clean InN(000-1)-2×2 with In adatoms, reaction N2H4(g) → N2H3* + H* (dissociative adsorption; N2H3 goes to the In adatom and H to the N rest atom) at an adatom and the nearest rest atom (bare In and bare N), 1.30 nm² cell / r²SCAN+rVV10 / Bader partial charge of the reacting indium atom at the transition state 1.38 e / Bader partial charge of the reacting hydrogen atom at the transition state 0.49 e
otherwise clean InP(110) surface, reaction H* + H* → H2(g) (recombinative desorption) at two top atoms that face each other across a trough (In-H and P-H), surface supercell of 1.47 nm² / r²SCAN+rVV10 / Bader partial charge of the reacting indium atom at the transition state 0.95 e / Bader partial charge of the reacting phosphorus atom at the transition state -0.71 e